| formula | symmetry | functional | volume per atom [Å3/atom] |
|---|---|---|---|
| AlLiNa2Sb2 | Ibam | r²SCAN+rVV10 | 25 |
| Co5Ir | P-62m | r2SCAN meta-GGA | 11 |
| Cu2La3Pt4 | C2/m | r2SCAN meta-GGA | 22 |
| MnSb2Te4 | C2/m | r²SCAN+rVV10 | 31 |
| Al2Ge3Sr3 | Cmcm | r2SCAN meta-GGA | 26 |
| Pt4Si4Sr | I4/m | r2SCAN meta-GGA | 18 |
| AgAl7 | Fmmm | r2SCAN meta-GGA | 16 |
| DyCu3Mn4O12 | Im-3 | r²SCAN+U | 10 |